Computed values

r2SCAN+rVV10 gives an isolated slab with 12 metal-atom layers built from bulk P42/nmc HfO₂ in the (110) orientation (hkl relative to a 3.6 Å × 3.6 Å × 5.2 Å cell, unpassivated) (remark: not checked against measurements; it may have no barrier to the lower form; only metastable) a diagonal component of the surface stress tensor along the 5.04 Å cell edge (tension positive) of 2.57 N/m, a surface stress perpendicular to the 5.04 Å cell edge (tensile positive) of 8.62 N/m and an abs. shear surface stress (along the 5.04 Å cell axis) of 0.04 N/m.